- SiH3Br adsorbed on Si-terminated TiSi(210) (axes b < c < a): r2SCAN+rVV10//rev-vdW-DF2 (remark: the same calculation in rev-vdW-DF2 missed its lab check) adsorption energy, with more negative values meaning stronger binding -1.63 eV, E_form (ref. SiH4(g), HBr(g), H2(g)) -2.41 eV
- ring-closed CH(SiI3)CHCHCHCH adsorbed on the silicon-terminated (111) face of CoSi2: r2SCAN+rVV10//rev-vdW-DF2 (remark: the same calculation in rev-vdW-DF2 missed its lab check) adsorption energy, with more negative values meaning stronger binding -1.31 eV, reaction energy of formation from gaseous HI, SiH4, CH4 and H2 3.18 eV
- BF3 adsorbed on a bare anatase TiO2(101) slab, molecular adsorption, coverage 0.86 nm⁻²: r2SCAN+rVV10 (remark: not checked against measurements) Ead (negative values indicate attraction to the surface) -1.16 eV
- H2Se adsorbed on hydroxylated α-Al2O3(0001), with 15.3 bridging OH per nm², coverage 0.73 per nm², intact: ωB97M-V//r2SCAN+rVV10 (remark: not checked against measurements) Ead (negative values indicate attraction to the surface) -0.35 eV
- BCl3 adsorbed on the clean Rh(111) surface, molecular adsorption, coverage 1.01 nm⁻²: vdW-DF2 (remark: the same calculation in r2SCAN+rVV10 missed its lab check; at best metastable, as a reacted form is lower in r2SCAN+rVV10) Ead (negative values indicate attraction to the surface) -0.64 eV
- CH3F on the bare p(2×2)-reconstructed Ge(100) surface with buckled dimers, molecular adsorption, coverage 0.78 nm⁻²: r2SCAN+rVV10 (remark: this method missed its lab check) Ead (negative values indicate attraction to the surface) -0.43 eV
- SiCl4 on 1 ML fcc-site H preadsorbed on Co(0001), molecular adsorption, coverage 1.19 nm⁻²: rev-vdW-DF2 (remark: not checked against measurements) Ead (negative values indicate attraction to the surface) -0.37 eV
- Si2H6 on an unpassivated rutile SnO2(110) surface, molecular adsorption, coverage 0.78 nm⁻²: HSE06-D3//r2SCAN+rVV10 (remark: not checked against measurements; depends on the slab's thickness; at best metastable, as a reacted form is lower in r2SCAN+rVV10) Ead (negative values indicate attraction to the surface) -1.10 eV